First-principles data

1. C12H15N5O5 (P-1): r2SCAN+rVV10 electrons per atom (filled shells, C 2p) 2.6, band centre from the valence band top (filled shells, C 2p) -5.63 eV, electrons per atom (filled shells, H 1s) 0.6, band centre from the valence band top (filled shells, H 1s) -5.97 eV, electrons per atom (filled shells, O 2p) 4.5, band centre from the valence band top (filled shells, O 2p) -3.91 eV
2. Ga8RhY2 (P4/mmm): r2SCAN electrons per atom (filled shells, Y 4d) 2.5, band centre from the Fermi level (filled shells, Y 4d) -2.84 eV, electrons per atom (filled shells, Rh 4d) 8.4, band centre from the Fermi level (filled shells, Rh 4d) -3.23 eV, electrons per atom (filled shells, Ga 4s) 1.1, band centre from the Fermi level (filled shells, Ga 4s) -6.45 eV
3. BH2MnO6P (P3121): r2SCAN+U electrons per atom (filled shells, Mn 3d) 5.2, band centre from the valence band top (filled shells, Mn 3d) -1.83 eV, electrons per atom (filled shells, H 1s) 0.3, band centre from the valence band top (filled shells, H 1s) -7.57 eV, electrons per atom (filled shells, B 2p) 1.1, band centre from the valence band top (filled shells, B 2p) -7.26 eV
4. CrPd2Te6 (C2/m): r2SCAN+rVV10 electrons per atom (filled shells, Te 5p) 4.2, band centre from the Fermi level (filled shells, Te 5p) -2.90 eV
5. AlO5Ra3 (I4/mcm): r2SCAN electrons per atom (filled shells, Al 3p) 0.7, band centre from the Fermi level (filled shells, Al 3p) -2.53 eV, electrons per atom (filled shells, O 2p) 5.3, band centre from the Fermi level (filled shells, O 2p) -1.38 eV
6. BiRhS2 (P3m1): r2SCAN+rVV10 electrons per atom (filled shells, S 3p) 4.4, band centre from the Fermi level (filled shells, S 3p) -4.07 eV
7. Al4CN3Ti8 (P-3m1): r2SCAN electrons per atom (filled shells, Ti 3d) 2.8, band centre from the Fermi level (filled shells, Ti 3d) -2.40 eV, electrons per atom (filled shells, Al 3p) 2.4, band centre from the Fermi level (filled shells, Al 3p) -2.85 eV, electrons per atom (filled shells, C 2p) 3.3, band centre from the Fermi level (filled shells, C 2p) -3.47 eV
8. Rb3Al2As3 (P21/m): r2SCAN+rVV10 electrons per atom (filled shells, Rb 4p) 6.0, band centre from the valence band top (filled shells, Rb 4p) -11.89 eV, electrons per atom (filled shells, Al 3p) 1.8, electrons per atom (filled shells, As 4s) 1.6, band centre from the valence band top (filled shells, As 4s) -9.70 eV, electrons per atom (filled shells, As 4p) 4.3
9. MnPSe3 (C2/m): r2SCAN+rVV10 electrons per atom (filled shells, Mn 3d) 5.3, band centre from the valence band top (filled shells, Mn 3d) -2.92 eV, electrons per atom (filled shells, P 3p) 3.0, electrons per atom (filled shells, Se 4p) 4.5, band centre from the valence band top (filled shells, Se 4p) -2.97 eV
10. LaMgNiGa2 (Imm2): r2SCAN electrons per atom (filled shells, Ga 4s) 1.2, band centre from the Fermi level (filled shells, Ga 4s) -6.23 eV, electrons per atom (filled shells, Ga 4p) 2.5, band centre from the Fermi level (filled shells, Ga 4p) -2.32 eV
11. RbK2PtO4 (I-4m2): r2SCAN electrons per atom (filled shells, Rb 4p) 5.9, band centre from the valence band top (filled shells, Rb 4p) -9.62 eV, electrons per atom (filled shells, K 3p) 6.0, band centre from the valence band top (filled shells, K 3p) -12.81 eV, electrons per atom (filled shells, Pt 5d) 7.4, band centre from the valence band top (filled shells, Pt 5d) -4.49 eV
12. O11P4Sn (P-1): r2SCAN electrons per atom (filled shells, O 2p) 4.8, band centre from the valence band top (filled shells, O 2p) -4.23 eV
13. AlFe2O4 (I-4m2): r2SCAN+U electrons per atom (filled shells, Fe 3d) 5.9, band centre from the valence band top (filled shells, Fe 3d) -5.78 eV, electrons per atom (filled shells, Al 3p) 0.7, band centre from the valence band top (filled shells, Al 3p) -5.77 eV, electrons per atom (filled shells, O 2p) 5.2, band centre from the valence band top (filled shells, O 2p) -4.70 eV
14. La4NiRu2 (Fdd2): r2SCAN electrons per atom (filled shells, La 5d) 2.2, band centre from the Fermi level (filled shells, La 5d) -1.93 eV, electrons per atom (filled shells, La 4f) 0.2, band centre from the Fermi level (filled shells, La 4f) -1.50 eV, electrons per atom (filled shells, Ni 3d) 8.9, band centre from the Fermi level (filled shells, Ni 3d) -1.49 eV
15. CdCu2GeS2Te2 (C2): r2SCAN electrons per atom (filled shells, Ge 4p) 2.3, electrons per atom (filled shells, Te 5s) 1.8, band centre from the valence band top (filled shells, Te 5s) -11.62 eV, electrons per atom (filled shells, Te 5p) 4.6, band centre from the valence band top (filled shells, Te 5p) -3.09 eV, electrons per atom (filled shells, S 3p) 4.8
16. CaAu2Sn3 (C2/m): r2SCAN electrons per atom (filled shells, Au 5d) 9.6, band centre from the Fermi level (filled shells, Au 5d) -5.12 eV, electrons per atom (filled shells, Sn 5s) 1.7, band centre from the Fermi level (filled shells, Sn 5s) -7.15 eV, electrons per atom (filled shells, Sn 5p) 2.8, band centre from the Fermi level (filled shells, Sn 5p) -3.20 eV
17. AsPZr (P4/nmm): r2SCAN electrons per atom (filled shells, P 3p) 3.4, band centre from the Fermi level (filled shells, P 3p) -4.39 eV
18. BaS3 (Aea2): r2SCAN+rVV10 electrons per atom (filled shells, Ba 5p) 6.0, band centre from the valence band top (filled shells, Ba 5p) -12.87 eV, electrons per atom (filled shells, S 3p) 4.6, band centre from the valence band top (filled shells, S 3p) -3.54 eV
19. GaSe3Si (P-31m): r2SCAN+rVV10 electrons per atom (filled shells, Ga 4s) 1.1, band centre from the valence band top (filled shells, Ga 4s) -6.41 eV, electrons per atom (filled shells, Ga 4p) 1.7, electrons per atom (filled shells, Si 3p) 2.4, electrons per atom (filled shells, Se 4p) 4.4, band centre from the valence band top (filled shells, Se 4p) -2.54 eV
20. CoMoTi6 (I4/mmm): r2SCAN electrons per atom (filled shells, Ti 3d) 2.9, band centre from the Fermi level (filled shells, Ti 3d) -1.30 eV, electrons per atom (filled shells, Mo 4d) 5.7, band centre from the Fermi level (filled shells, Mo 4d) -1.82 eV, electrons per atom (filled shells, Co 3d) 7.8, band centre from the Fermi level (filled shells, Co 3d) -2.13 eV
21. La3N5S2Ta2 (I4/mmm): r2SCAN electrons per atom (filled shells, N 2p) 4.1, band centre from the valence band top (filled shells, N 2p) -2.83 eV, electrons per atom (filled shells, S 3p) 4.7, band centre from the valence band top (filled shells, S 3p) -2.27 eV
22. Al3AmCaO7 (P21): r2SCAN electrons per atom (filled shells, O 2p) 5.2, band centre from the valence band top (filled shells, O 2p) -3.79 eV
23. Ba3CaAu (Pm-3m): r2SCAN electrons per atom (filled shells, Ba 5p) 6.0, band centre from the Fermi level (filled shells, Ba 5p) -14.69 eV, electrons per atom (filled shells, Au 5d) 9.8, band centre from the Fermi level (filled shells, Au 5d) -5.17 eV
24. Ag2MgPt5 (I4/mmm): r2SCAN electrons per atom (filled shells, Pt 5d) 9.1, band centre from the Fermi level (filled shells, Pt 5d) -3.08 eV, electrons per atom (filled shells, Ag 4d) 9.8, band centre from the Fermi level (filled shells, Ag 4d) -4.50 eV